DFT results

| crystal | system | functional | remark | result |
|---|---|---|---|---|
| abstraction WF₆(g) + H(g) → WF₅(g) + HF(g) | - | transition-state theory with Eckart tunneling on PBE0-D3(BJ)//ωB97X-D3(BJ) | not checked against measurements; strong spin-orbit coupling is left out | log10 of the high-pressure-limit rate constant (cm³ molecule⁻¹ s⁻¹) at 100 °C -15.7; log10 of the high-pressure-limit rate constant (cm³ molecule⁻¹ s⁻¹) at 200 °C -14.7; log10 of the high-pressure-limit rate constant (cm³ molecule⁻¹ s⁻¹) at 300 °C -13.9; log10 of the high-pressure-limit rate constant (cm³ molecule⁻¹ s⁻¹) at 400 °C -13.3 |
| Ca-Ta co-doped h-BN-like GaN (33.3% Ca, 16.7% Ta of cation sites), constrained to be planar | 0 GPa, Ga₂₄Ca₁₆Ta₈N₄₈ quasirandom supercell, single configuration | r2SCAN+rVV10 | the same calculation in HSE06 missed its lab check | calculated energy band gap (counting any defect levels) 1.69 eV |
| a parallel bilayer of InSe sliding from AbbA BccB to AbbA CaaC stacking | under a vertical pressure of 0.5 GPa, sites lettered from the bottom, anions in capitals | DFT (LDA) | the same calculation in r2SCAN+rVV10 missed its lab check | FK-model width of a shear domain boundary 2.86 nm |
| amorphous 3:2:1 indium-gallium-zinc oxide | In atom (neighbours O at 2.06, 2.11, 2.12, 2.13, 2.40 and 2.47 Å; nearest metal In at 3.11 Å; 4.9 Å from the defect) at an O vacancy (charge +1; the missing O was bonded to 2 In and 2 Ga; nearest metals Ga at 1.8 Å, Ga at 1.9 Å, In at 2.2 Å, In at 2.4 Å and Ga at 3.5 Å) | HSE06 on r2SCAN geometries | not checked against measurements; a learned potential made the glass; this method's Ga and In couplings were 30 to 70% too small in two measured radicals; the isotropic part lacks core polarization; this form is never the stable one in HSE06 | Fermi contact term for ¹¹⁵In 103 MHz; ¹¹⁵In HFCC (smallest-magnitude principal component) 97.0 MHz; intermediate-magnitude principal value of the ¹¹⁵In hyperfine tensor 97.0 MHz; largest-magnitude eigenvalue of the In-115 hyperfine matrix 115 MHz |
| amorphous In-Ga-Zn oxide (In:Ga:Zn = 1:1:2) | Ga atom (bonded to 4 O; 3.46 Å from the defect) at interstitial H (charge -1; as a hydroxyl; nearest metals In at 2.5 Å, In at 2.6 Å, Zn at 2.6 Å, Zn at 2.8 Å and In at 2.9 Å) | HSE06 on r2SCAN geometries | such values missed their lab check; a learned potential made the glass; metals trap two of the electrons, and in HSE06 such forms are almost never as stable as charge +1 | ⁷¹Ga quadrupolar coupling constant C_Q 13.9 MHz |
| 4H-SiC (P63mc) with a substitutional Sb concentration of 1.3×10²¹/cm³ (2.78% of C lattice sites) | periodic array of neutral dopants, site beside 4 Si (hexagonal), at the undoped r2SCAN lattice, site symmetry 3m | DFT-r2SCAN | not checked against measurements; another form is close in energy, and other methods may prefer it | lattice strain Δc/c₀ at zero stress 1.099 %; in-plane lattice strain (⊥ c) on relaxing the cell 1.023 %; relative change in lattice parameter per unit dopant concentration 7.80 Å3; calculated energy gap change attributable purely to doping-induced lattice strain -0.002 eV |
| gaseous SnEt2Cl | name: chlorodiethyltin | ωB97X-D3(BJ) | - | tin–carbon distance (centre to ligand) 2.161 Å; Sn–Cl separation 2.362 Å; angle subtended at Sn by two C atoms 112 degrees; θ(C–Sn–Cl) 102 degrees |
| pre-reactive complex of the abstraction Zn(CH₃)₂ + OH → Zn(CH₂)(CH₃) + H₂O in the gas phase | spin multiplicity 2 | ωB97X-D3(BJ) | - | molar entropy at 298 K and 1 bar referenced to the isolated reactants -100.3 J/(mol K); length of the extra zinc-oxygen bond connecting the two reaction partners 1.80 Å; Mayer bond order (MBO) of the additional Zn–O bond linking the reactants 0.94; net charge of the first reactant fragment from Hirshfeld population analysis 0.35 e; excess of spin-up over spin-down electrons on the first reactant's atoms 0.99 |